[r²SCAN] skutterudite iridium triarsenide(310) slab, terminated by half a plane of Ir, with As beneath: electron work function = 4.7 eV
[r2SCAN with HSE06 band edges] carlfriesite (CaTe3O8), O-site F (F_O), site 8f at 0.1 0.24 0.12, in the growth that favours it most: formation energy (charge +1, Fermi level at VBM) = -1.39 eV, formation energy (charge 0, Fermi level at VBM) = 1.30 eV, formation energy (charge -1, Fermi level at VBM) = 3.17 eV